DFT results

We ran DFT-r2SCAN on EuPt4B (P6/mmm) and found that its net magnetic moment is 1.11 μB/atom.

We ran DFT-r2SCAN on hexagonal ScCe2B6C3 (P6/mmm) and found that its net magnetic moment is 0.00 μB/atom.

When orthorhombic NbCsS3 (Cmc21) is calculated with r2SCAN+rVV10, the net magnetic moment is 0.00 μB/atom.

When rhombohedral H3SI (R3m) is calculated with r2SCAN+D4, the net magnetic moment is 0.00 μB/atom.

We ran DFT-r2SCAN on triclinic TcO(SO4)·H2O (P-1) and found that its net magnetic moment is 0.00 μB/atom.

When orthorhombic Cr2F5 (Fmmm) is calculated with r2SCAN+U, the net magnetic moment is 0.00 μB/atom.

When Mn2P (F-43m) is calculated with DFT-r2SCAN, the net magnetic moment is 0.33 μB/atom.

When tetragonal Ni2ZnO4 (P4122) is calculated with r2SCAN+U, the net magnetic moment is 0.29 μB/atom.

We ran r2SCAN+U on Rb2Mn2(TeO3)3 (R3m) and found that its net magnetic moment is 0.00 μB/atom.

We ran DFT-r2SCAN on tetragonal WOsLiO6 (P42nm) and found that its net magnetic moment is 0.00 μB/atom.

When SrLaCoO4 (I4mm) is calculated with DFT-r2SCAN, the net magnetic moment is 0.29 μB/atom.

We ran DFT-PBEsol on cubic Au3La3Sb4 (I-43d) and found that its net magnetic moment is 0.00 μB/atom.

When tetragonal NaSbN2 (I41/amd) is calculated with DFT-r2SCAN, the net magnetic moment is 0.00 μB/atom.

When RbNaIn2Te4 (P4/nbm) is calculated with r2SCAN+rVV10, the net magnetic moment is 0.00 μB/atom.

We ran r2SCAN+rVV10 on ThTe2I2 (C2/m) and found that its net magnetic moment is 0.00 μB/atom.

When orthorhombic PF3 (Pnma) is calculated with r2SCAN+D4, the net magnetic moment is 0.00 μB/atom.